Simulation summary

## near-interfacial O_i defect in an a-HfO2/a-In2O3 stack, 1.1 Å into the amorphous In2O3 from interface 2, bonded to 2 In + 1 O at charge +2, bonded to 1 Hf + 3 In at charge -2
DFT-HSE06 results
remark: one site in one model; a metastable level; the glass itself may hold the carrier; includes a wider rearrangement of the stack; the defect moves or rebonds away from this site; not converged with the cell's size; its depth differs with its charge; this method missed its lab check
(+1/0) charge transition level above the a-In2O3 VBM: 0.67 eV
(+1/0) charge transition level below the CBM of amorphous In2O3: 1.36 eV
(+1/0) charge transition level above the a-HfO2 VBM: 0.69 eV
(+1/0) charge transition level below the CBM of amorphous HfO2: 4.86 eV